First-principles data

| compound | system | functional | remark | result |
|---|---|---|---|---|
| vacuum-separated HfO$_{2}$ (110) slab containing 6 cation planes and constructed from the tetragonal structure (space group P42/nmc) | indexed on a 3.6 × 3.6 × 5.2 Å cell, with 2 × (O replaced by 2 F) on each face per 26 Å² cell | one-shot HSE06 on r2SCAN+rVV10 orbitals and geometries | not checked against measurements; it may have no barrier to the lower form; only metastable; the k-mesh can miss a band edge | ionisation energy (mean of both faces) 8.76 eV; electron affinity (mean of both faces) 2.43 eV; calculated band gap (counting any surface states) 6.3 eV |
| Pca2_1 ZrO$_{2}$ (100) slab in vacuum (6 cation layers) | polar axis c, with 1 × (O replaced by 2 Cl) on each face per 26 Å² cell | HSE06 on r2SCAN+rVV10 geometries | not checked against measurements; the k-mesh can miss a band edge | ionisation energy (mean of both faces) 8.92 eV; electron affinity (mean of both faces) 4.07 eV; calculated band gap (counting any surface states) 4.8 eV |
| Pca2_1 Hf$_{0.5}$Zr$_{0.5}$O$_{2}$ (011) slab in vacuum (8 cation layers) | polar axis c, Hf and Zr in alternate planes, at +1.5% biaxial strain, with 1 × (OH⁻ added on the positive face and H⁺ added on the negative face) per 39 Å² cell | r2SCAN+rVV10 | not checked against measurements; sensitive to the arrangement of H; the k-mesh can miss a band edge | ionisation energy (polarization's positive face) 6.86 eV; ionisation energy (polarization's negative face) 5.41 eV; electron affinity (polarization's positive face) 3.23 eV; electron affinity (polarization's negative face) 1.78 eV; calculated band gap (counting any surface states) 3.6 eV |